Calculated properties

hexagonal ZnO (P63mc) in which Ti substitutes for 1.39% of the Zn (dopant concentration 5.9×10²⁰ cm⁻³), periodic array of neutral dopants, at the undoped r2SCAN lattice, no spin-orbit coupling; DFT (r2SCAN) (remark: not checked against measurements); average energy of the lowest Ti d-like level in the conduction band referenced to the VBM 2.82 eV; bottom of the lowest Ti d level in the conduction band, above the valence band edge 2.81 eV; upper band edge of the lowest Ti d-like conduction-band state above the valence band maximum 2.86 eV; percent occupancy of the lowest Ti d resonant level in the conduction band 0.0 %; Ti-projected weight of the lowest Ti d state in the conduction band 80 %